Simulation summary

HISS predicts that a (10-10) slab of Pt2Ag [P-3m1, no. 164] (11.9 Å thick layer) has a computed band-gap energy of 0.0 eV.

PBEsol gives RbSbO2 [C2/c] a V/N of 21 Å^3/atom.

PBEsol predicts that a (100) slab of YPt3As [I4mm, no. 107] (4.0 Å thick layer) (remark: doubtful) has a density of states within about 0.2 eV of the Fermi energy of 0.593 states/eV per atom.

PBEsol gives a (10-11) film of LaCu2P2 (about 12 Å thick (on the ordered crystal's own axes), with Hf for the outermost La) a density of states within about 0.2 eV of the Fermi energy of 0.452 states/eV per atom.

r2SCAN predicts that an oxygen-for-nitrogen substitution in Zr3Zn3N [Fd-3m, no. 227] (1/4 substitution) (remark: doubtful: the average over energy may be far from the value at the Fermi level itself, and can even change the other way) has a density of states within about 0.4 eV of the Fermi energy of 0.619 states/eV per atom.

HSE03 predicts that a (101) slab of Ba3Mg2 [P4/mmm, no. 123] (4.2 Å thick layer) has a computed band-gap energy of 0.0 eV.

HSE06 predicts that a sulfur-for-oxygen substitution (site 1 of 5) in barium metavanadate [C222, no. 21] (1/18 substitution) (remark: doubtful: it includes the strain energy of another functional's geometry) has an energy of substitution of 3.5 eV.

PBEsol gives the (110) surface of SrCaZnAs2 [Cmc21] (8.2 Å film) a valence band maximum below the vacuum level of 3.2 eV.

r2SCAN predicts that a (110) slab of Mg2AuAg [Fm-3m, no. 225] (11.5 Å thick layer) has a density of states within about 0.2 eV of the Fermi energy of 0.343 states/eV per atom.

PBEsol gives a (101) slab of scheelite-type scandium vanadate [I4_1/a, no. 88] (4.4 Å thick layer) a surface energy of 0.5 J m-2.

LDA gives a freestanding sheet of YClBr2 [C2/m, no. 12] (2L) a computed band-gap energy of 3.8 eV.

LDA predicts that a carbon-for-nitrogen substitution (site 1 of 2) in Ga5AlN2As4 [Cm, no. 8] (1/6 substitution) has a density of states within about 0.4 eV of the Fermi energy of 0.127 states/eV per atom.